Simulation summary

Crystal; Space group; System; Method; Remark; Result
Ru2Ir3Co; Amm2; +2% uniaxial strain along [100], other dimensions held; GGA-PBEsol; -; net magnetization 0.16 μB/atom
strontium magnesium cadmium silicide SrMgCdSi2; P42/mmc, #131; -; PET-OMat-S (machine-learned potential); without LO-TO splitting; top zone-centre optical mode 385 cm⁻¹